Calculated properties

| compound | case | functional | ionisation energy [eV] |
|---|---|---|---|
| Ga$_2$CuAsTe$_2$ | (100)-cut slab, film thickness ~10 Å, plane indexed on the ordered lattice, P replacing the outermost As atoms | DFT (r2SCAN) | 4.14 |